Simulation summary

Crystal  Space group  Case  Method  Remark  Substitution energy [eV]
TlSe-type In0.5Ga0.5Te  -  Cd_Ga, substitution level 1/8  HSE06  doubtful: it includes the strain energy of another functional's geometry  0.33
In3Al3PAs5  Pm  Si substituting for As (site 3 of 5), 1 in 10  r²SCAN+rVV10  -  1.78
Co3PtAl4  P4/mmm, tetragonal  Zn_Al, substitution level 1/16  r2SCAN  -  0.97
InSb-IV  Cmcm, orthorhombic  Na_In (site 1 of 2), substitution level 1/12  WC  doubtful: it includes the strain energy of another functional's geometry  -0.22
Hf3TaN4  Pmm2  Zr substituting for Hf (site 2 of 3), 1 in 12  r2SCAN  -  -0.13
YCo4Al  P-6m2, hexagonal  Pt_Co (6-fold site), substitution level 1/24  r²SCAN+rVV10  -  -0.91
AuAg5Zn6  Cmmm, orthorhombic  Ga_Zn (next to 6 Ag and 2 Au), substitution level 1/18  r²SCAN+SOC  doubtful: it includes the strain energy of another functional's geometry  0.25
Ti7Bi  I4/mmm, tetragonal  Nb_Ti (next to 4 Bi and 8 Ti), substitution level 1/28  LDA  doubtful: it includes the strain energy of another functional's geometry  0.59
Mo3Co3Al2  R32, rhombohedral  Sn_Al, substitution level 1/8  r2SCAN  -  1.21
CuAlSTe  Cc, monoclinic  As_Te, substitution level 1/10  r2SCAN  -  0.81
TlSnCl3  R-3, rhombohedral  In_Sn, substitution level 1/6  HSE06  doubtful: it includes the strain energy of another functional's geometry  0.68
CuBC4N4  P-43m, cubic  Re_Cu, substitution level 1/4  SCAN+rVV10  doubtful: it includes the strain energy of another functional's geometry  4.27